Computed values

1. Ca-Pd-Cu compound Ca3PdCu, film, in (010) orientation,, ≈8-Å-thick layer with the outermost Ca substituted by Ba, indices in the ordered crystal's lattice basis: DFT-PBEsol density of states within about 0.2 eV of the Fermi level 0.577 states/eV per atom
2. Sr-Mg-Au compound SrMgAu in Pnma, (001) surface, 13.4 Å slab: DFT-PBEsol (remark: doubtful) density of states within about 0.2 eV of the Fermi level 0.635 states/eV per atom
3. Nb3W3Mo2 in Immm, (100) surface, 9.0 Å film: optB88-vdW density of states within about 0.2 eV of the Fermi level 0.761 states/eV per atom
4. Mg-La-Au-Sn compound Mg2La3Au3Sn in Amm2, (010) surface, 6.5 Å slab: BEEF-vdW density of states within about 0.2 eV of the Fermi level 1.021 states/eV per atom
5. Sc2Ir6B (scandium iridium boride) in Fm-3m, (111) surface, 18.4 Å slab: DFT (r2SCAN) density of states within about 0.2 eV of the Fermi level 0.630 states/eV per atom
6. PdNi2Ge2 (palladium nickel germanide) in Pm, (010) surface, 9.2 Å slab: r2SCAN+rVV10 density of states within about 0.2 eV of the Fermi level 0.531 states/eV per atom
7. Mo-Al compound MoAl4 in I4/m, (001) surface, 10.5 Å slab: DFT (r2SCAN) density of states within about 0.2 eV of the Fermi level 0.445 states/eV per atom
8. In3Se2 (indium selenide) in R-3m, (10-11) surface, 7.0 Å slab: DFT-PBEsol density of states within about 0.2 eV of the Fermi level 0.457 states/eV per atom
9. ErNiC2 (erbium nickel carbide) in Amm2: PBEsol+SOC density of states within about 0.2 eV of the Fermi level 1.921 states/eV per atom, largest spin moment on one atom 2.398 μB, largest orbital moment on one atom, in size 3.159 μB
10. Sc3Sb2Te, (010) film, about 12 Å thick ({110} on the underlying cubic axes), with Nb for the outermost Sb: DFT-PBEsol density of states within about 0.2 eV of the Fermi level 1.487 states/eV per atom
11. La-Sc compound La4Sc, film, in (110) orientation,, thickness ≈ 8 Å, indexed as {100} in the underlying cubic cell: HISS density of states within about 0.2 eV of the Fermi level 1.381 states/eV per atom
12. WNi3Zn2 in P4/mmm, (101) surface, 12.9 Å film: AM05 density of states within about 0.2 eV of the Fermi level 0.580 states/eV per atom